First-principles data

[r²SCAN+rVV10//rev-vdW-DF2] formation of CH3* and SiH3* from SiH3CH3* on the Si-terminated (10-12) face of NbSi2 precoated with silicon at 13.7 at./nm², simulation cell of 1.53 nm² in the surface plane (remark: the same calculation in rev-vdW-DF2 missed its lab check on clean surfaces' barriers; the surface itself rearranges; the layer rearranges into a higher form than its reference, and a lower one may exist; the layer has a lower arrangement that the search missed): reverse activation barrier from the separately adsorbed products = 2.71 eV
[r²SCAN+rVV10//rev-vdW-DF2] SiH2Cl2* → SiHCl2* + H* step on IrSi(011) with Si termination, axes b < a < c, and 5.1 F per nm² preadsorbed, simulation cell of 1.57 nm² in the surface plane (remark: the same calculation in rev-vdW-DF2 missed its lab check on clean surfaces' barriers): reverse activation barrier from the separately adsorbed products = 1.70 eV
[RPBE//rev-vdW-DF2] reaction Si2Cl6* → 2 SiCl3* on Ni-terminated δ-Ni2Si(100) (axes b < a < c) precovered with 13.4 Si per nm², simulation cell of 1.05 nm² in the surface plane (remark: the surface itself rearranges; a lower path, on which other bonds change too, may exist; only an estimate, as no saddle converged): reverse activation barrier from the separately adsorbed products = 2.90 eV
[rev-vdW-DF2] SiH2I2(ads) → SiH2I(ads) + I(ads) on CoSi2(111) (Si termination, Co precoverage 5.4 nm⁻²), simulation cell of 1.12 nm² in the surface plane (remark: this method missed its lab check on clean surfaces' barriers; the saddle has no imaginary mode on a rigid slab; the barrier may be too low, as DFT didn't follow the whole path; an earlier saddle may be higher): reverse activation barrier from the separately adsorbed products = 1.55 eV, energy of the transition state relative to the gas-phase reactant = -2.70 eV